DFT results

1. PtTiSeS2Te, freestanding sheet: PET-MAD-S 1.6 (machine-learned potential) ΔE_mix vs. isostructural 2D TiPtSe3Te and 2D TiPtS3Te -17.20 meV/atom
2. AlGaP2(100) surface (P-4m2, no. 115), 9.7 Å thick film: DFT (PBEsol) (remark: doubtful: it includes the strain energy of another functional's geometry) surface energy σ 0.94 J m⁻²